Calculated properties

When NbVB₃ (Cmcm) is calculated with r²SCAN, the formation enthalpy is -0.8 eV per atom. We ran r²SCAN on MnRh2O4 (Fd-3m) and found that its formation enthalpy is -1.2 eV per atom. We ran HSE06 on Tl₂HgSnTe₄ (I-42m) and found that its formation enthalpy is -0.3 eV per atom. When GeSe2 (Ibam) is calculated with rev-vdW-DF2, the formation enthalpy is -0.2 eV per atom. In experiments on GeSe2 (phase not stated), the formation enthalpy is -93.2 kJ/mol (298.15 K). We ran r²SCAN on Fe₁₃Si₃ (Pm-3m) and found that its formation enthalpy is -0.2 eV per atom. We ran r²SCAN on Fe₃Zn₂ (R-3m) and found that its formation enthalpy is 0.2 eV per atom. We ran r2SCAN+rVV10 on Rb₂LiVS₄ (Fddd) and found that its formation enthalpy is -1.4 eV per atom. When InAl(BO₃)₂ (R-3) is calculated with r²SCAN, the formation enthalpy is -2.6 eV per atom. We ran r²SCAN on Ti3Mn2Hg (P4/mmm) and found that its formation enthalpy is -0.1 eV per atom. We ran r²SCAN on CaY₂Se₄ (P2/m) and found that its formation enthalpy is -2.2 eV per atom. When Sr₃GeBr₂ (Immm) is calculated with r²SCAN, the formation enthalpy is -1.6 eV per atom. When InGeSe3 (R-3) is calculated with r2SCAN+rVV10, the formation enthalpy is -0.5 eV per atom. When Ti3Pt (Pm-3n) (no spin) is calculated with r²SCAN, the formation enthalpy is -0.7 eV per atom. When Li3Ca2Ni3N3 (P2/m) is calculated with r²SCAN, the formation enthalpy is -0.5 eV per atom. We ran r2SCAN+rVV10 on beta-ZrNBr and found that its formation enthalpy is -1.9 eV per atom. When Fe₃B₂ (P4/mbm) is calculated with PBEsol, the formation enthalpy is -0.3 eV per atom. When NaCl-type LaSe is calculated with r²SCAN, the formation enthalpy is -2.2 eV per atom. Experimentally, it has a formation enthalpy of -398.5 kJ/mol (298.15 K, derived from measured atomisation enthalpy, Knudsen effusion mass spectrometry). When Fe₁₅Ir (Pm-3m) is calculated with r²SCAN, the formation enthalpy is 0.0 eV per atom. When SrCa(O₂)₂ (P4/mmm) is calculated with r²SCAN, the formation enthalpy is -2.1 eV per atom. When quartz-type GaPO₄ is calculated with r²SCAN, the formation enthalpy is -2.3 eV per atom. Measurements on it find a formation enthalpy of -1413 kJ/mol, or -2.441 eV/atom (trigonal). When Ni₇Pd₃ (C2/m) is calculated with OFR2, the formation enthalpy is 0.0 eV per atom. We ran r²SCAN on O-form P₂O₅ and found that its formation enthalpy is -2.1 eV per atom. In the lab, P2O5 (Fdd2) shows a formation enthalpy of -3096 kJ/mol for P4O10 (orthorhombic, 298 K). When HgCdSeS (R3m) is calculated with r2SCAN+rVV10, the formation enthalpy is -0.5 eV per atom. When Sr₃CaRhO₆ (R-3c) is calculated with r²SCAN, the formation enthalpy is -2.6 eV per atom. We ran PBEsol on TaMoN (P4/nmm) and found that its formation enthalpy is -0.9 eV per atom. When SrCaSn₂O₆ (P4/mmm) is calculated with r²SCAN, the formation enthalpy is -2.4 eV per atom. When Ba₂FeO₃Br (P4/nmm) is calculated with r2SCAN+U+rVV10, the formation enthalpy is -2.5 eV per atom. We ran r²SCAN on MgCdZn₂Te₄ (I-4) and found that its formation enthalpy is -0.7 eV per atom. When Ba₂S₃ (C2/m) is calculated with r2SCAN+rVV10, the formation enthalpy is -1.9 eV per atom. When Hg₂P₂O₇·2H₂O (P-1) is calculated with r2SCAN+rVV10, the formation enthalpy is -1.5 eV per atom. When Ca₂CoGa₄Ge₂ (I4/mmm) is calculated with r²SCAN, the formation enthalpy is -0.4 eV per atom. When TiVO₃ (R-3) is calculated with r²SCAN, the formation enthalpy is -3.0 eV per atom.